DFT results

## YZr3N4 in Pm-3m, tantalum substituting for zirconium (TaZr), 1 in 12
r2SCAN+SOC results
substitution energy: 2.1 eV